Computed values

Calculations on LaSc3Ge4Si4 [C222] with PET-OMAD-S (machine-learned potential) (remark: doubtful: the cell and its end members may not have kept one structure) yield an E$_{mix}$ (ref. LaGeSi and ScGeSi, both I-4m2) of 23.23 meV atom⁻¹. Calculations on ScLa$_{3}$Ge$_{4}$Si$_{4}$ [C222, no. 21] with DFT-PBE (remark: doubtful: the cell and its end members may not have kept one structure) yield an E$_{mix}$ (ref. LaGeSi and ScGeSi, both I-4m2) of 26.71 meV atom⁻¹.